We ran transition-state theory with Eckart tunneling on r2SCAN-D4//ωB97X-D3(BJ) on the HfF3 + HF abstraction channel of the gas-phase H + HfF4 reaction (remark: not checked against measurements; strong spin-orbit coupling is left out) and found that its log10(k∞/cm³ molecule⁻¹ s⁻¹) at 100 °C is -21.3, its log10(k∞/cm³ molecule⁻¹ s⁻¹) at 200 °C is -18.8, its log10(k∞/cm³ molecule⁻¹ s⁻¹) at 300 °C is -17.3 and its log10(k∞/cm³ molecule⁻¹ s⁻¹) at 400 °C is -16.1.

When one CH4 molecule in amorphous SiO2 of low density (at one cell's lowest site, centred 3.5 Å from the nearest atom of the undisturbed glass, closest contact H to O 2.76 Å, at rest) is calculated with r2SCAN+rVV10 (remark: the glass is a bond-switching model), the QTAIM charge of the molecule is 0.00 e, the length of the molecule's longest bond is 1.093 Å, the max. atomic displ. (host atoms) is 0.03 Å and the strain energy E_strain of the host glass is 0.00 eV.

When wurtzite Al0.67Sc0.33N doped with Hf (12.5% of cation sites), charge-compensated by cation vacancies (4.17% of cation sites) (fully relaxed Al24Sc16Hf6N48 supercell, one special quasi-random structure) is calculated with r2SCAN+rVV10, the static dielectric constant perpendicular to c at fixed strain is 10.16 and the low-frequency dielectric constant for E ∥ c, clamped cell is 19.16.

We ran harmonic transition-state theory on RPBE//rev-vdW-DF2 on SiCl3N(CH3)2(ads) → SiCl2N(CH3)2(ads) + Cl(ads) on Si-terminated NbSi2(10-12) and found that its log10 of the reverse rate coefficient in s⁻¹ per surface site at 300 °C, for unit coverages of the reacting species is -4.8 and its log10 of the reaction probability per gas-surface collision at 300 °C is -18.0.

We ran HSE06//r2SCAN+rVV10 on the reaction HCl(g) → HCl(surface, split or whole) on anatase TiO2(001) bearing 4.7 terminal OH groups per nm², after uptake of 4.7 HCl per nm² (surface unit cell of 1.28 nm²) (remark: not checked against measurements) and found that its integral reaction energy at this coverage, averaged from zero coverage is -0.72 eV and its interval-averaged reaction energy (coverage from 3.1/nm² to the current coverage) is -0.64 eV.

When the gas-phase DEA reaction AlH2(NiPr2) + e⁻ → AlH(NiPr2) + H⁻ is calculated with ωB97M-V//ωB97X-D3(BJ) (remark: not checked against measurements), the thermochemical threshold at 0 K is 2.97 eV.

We ran PBEsol on r2SCAN geometries on one impact of a neutral 25 eV Ar atom on silicon (100) (clean p(2×2) buckled-dimer starting surface, added chlorine coverage 10.2 nm⁻²) (incident along the normal, aimed at a point 0.1 Å from the middle of the widest gap between the top atoms, on a line that passes 0.29 Å from Cl 1.1 Å below the top and 0.60 Å from Si 3.0 Å below the top, slab at 0 K, at the moment of the greatest force on the projectile) (remark: not checked against measurements; one trajectory, not a mean) and found that its potential energy with respect to the substrate at rest and the projectile at infinite separation is 12.42 eV.

When Ru(EtCp)2 adsorbed on fluorinated monoclinic ZrO2(-111), with 18.0 F per nm² (adsorbed without dissociation, 0.75/nm²) is calculated with r2SCAN+rVV10 (remark: the surface is metastable, as it has a lower form), the net Bader charge of the adsorbate is 0.07 e and the ΔE_vac on adsorption is -0.42 eV.

When an O atom (neighbours Zn at 1.91 Å (which has 4 O), Zn at 1.92 Å (5 O), In at 2.03 Å (5 O)) in amorphous InGaZnO4 quenched at 270 K/ps (melt-quench model no. 3, without defects, 1 eV smearing, energy calibration from the experimental ZnO peak position) is calculated with r2SCAN with half a core hole (remark: not checked against measurements; a learned potential made the glass), the O K-edge absorption cross section at the 1st of 4 peaks is 0.87 Mb, the O K-edge absorption cross section at the 2nd of 4 peaks is 0.94 Mb, the oxygen K-edge X-ray absorption cross section at peak 3 of 4 is 0.75 Mb and the O K-edge XAS peak cross-section (peak 4 of 4) is 0.68 Mb.

We ran r2SCAN on HSE06 geometries on a F_{C} center in 3C-SiC (F-43m) (3C polytype, charge +2, spin 1/2, about C3v symmetry, nucleus: C with 4 Si at 1.87 to 1.89 Å, 3.57 Å from the atom with the most spin, mean of 3 alike) (remark: probably depends on the cell's size; in a test radical the isotropic part was over 25% off the all-electron value) and found that its isotropic ¹³C hyperfine coupling constant is 11.5 MHz and its dipolar ¹³C hyperfine coupling constant T (A∥ = a_iso + 2T) is 0.06 MHz.

When the gas-phase reaction OsCp2 → OsCp + Cp is calculated with PBE0-D3(BJ), the d(Os-C) to the leaving ligand in the reactant is 2.174 Å, the cumulative Wiberg-Mayer bond order of the leaving ligand to the remaining fragment is 1.90, the net charge on the dissociating ligand in the undissociated reactant from Bader analysis is -0.36 e and the electronic dissociation energy to frozen fragments is 714 kJ/mol.

We ran LAK + Boltzmann transport with a constant mean free path on bcc Rb (geometry optimized at the r²SCAN level) (remark: the same calculation in r2SCAN missed its lab check) and found that its ordinary Hall coefficient R0 in the weak-field limit at 295 K (negative for electron-like carriers) is -5.92 ×10⁻¹⁰ m³/C.

We ran rev-vdW-DF2 on Al(N(CH3)2)2Cl adsorbed on Al/Ir-terminated IrAl(110) and found that its smallest bond length between Al of the adsorbate and Ir of the surface is 2.47 Å, its shortest bond between an Al atom of the adsorbate and an Al atom of the surface is 2.94 Å, its smallest bond length between N of the adsorbate and Al of the surface is 2.04 Å, its d(Al–N) in the adsorbate is 1.99 Å, its length of the longest C-N bond within the adsorbed species is 1.49 Å and its d(Al–Cl) in the adsorbate is 2.17 Å.

When Mo(Ni) Σ3 (111)/[1-10] symmetric tilt grain boundary, bcc Mo host with Ni at the boundary (one segregated atom for every 0.69 nm² of boundary) is calculated with r²SCAN (remark: only its sign was checked against measurements), the Rice-Wang ΔW_sep per solute, most favorable free-surface site on either side of the fracture (< 0 embrittling) is 0.36 eV and the Δ(2γ_int), solute at its most stable site on either fracture surface is 0.08 J/m2.

We ran r2SCAN+rVV10 on the reaction O-[C5H13O2Si]* + MoO2Cl2 → O-MoOCl2(O[C5H13O2Si])* at a full inhibitor layer of trimethoxy(propyl)silane (bound by Si(nPr)(OMe)3 + H* → SiC5H13O2* + CH4O; 2.5 per nm²) on amorphous HfO2 with 6.7 OH per nm² (1.19 nm² cell) (remark: not checked against measurements; one patch of a glass that a learned potential made) and found that its E(adsorbed products) − E(separated reactants) is -0.37 eV.

When (diisopropylamino)silane adsorbed on a full inhibitor layer of butanethiol (bound by BuSH → C4H9S* + ½ H2; 5.7 per nm²), less one molecule per cell, on bare Ru(0001) (1.57 nm² cell) is calculated with transition-state theory on r2SCAN+rVV10 (remark: not checked against measurements; with estimated vibrations), the lg(k_des/s⁻¹), molecular desorption, T = 150 °C is 12.6.